First-principles data

B on C's site next to Sc on Si's site in 4H-SiC (space group P63mc) (4H polytype, charge -1, spin 1/2, on the hexagonal site of C and the quasi-cubic site of Si, about Cs symmetry, nucleus: C with 4 Si at 1.87 to 1.89 Å, 2.97 Å from the atom with the most spin, mean of 2 alike) was studied in DD-PBE0 on HSE06 geometries, where its isotropic HFCC for ¹³C equals 7.08 MHz, its anisotropic ¹³C HFC A<sub>aniso</sub> (A∥ = A<sub>iso</sub> + 2A_aniso) equals 1.83 MHz and its ∫(ρ↑ − ρ↓) dV over the atom's Voronoi cell equals 0.015 electrons.